Simulation summary

Compound; System; Functional; Remark; Al 2p3/2 relative binding energy (substrate line set to zero) [eV]; Al 2p3/2 core-level shift excluding final-state screening, relative to the same line of the substrate [eV]; Relaxation contribution to the Al 2p3/2 chemical shift with respect to the substrate peak [eV]
clean α-Al2O3(0001) slab; "surface Al atom (bonded to 2 O, and to 2 F of the adsorbate; 0.9 Å above the adsorbate-free surface's top heavy atom) beside the adsorbed product of the step MoF6 → MoF5* + F*, surface coverage 0.73 nm⁻²"; r2SCAN ΔSCF on r2SCAN+rVV10 geometries; "its lab check passed, but had no case like this; the product may have lower forms"; 0.16; -0.44; 0.60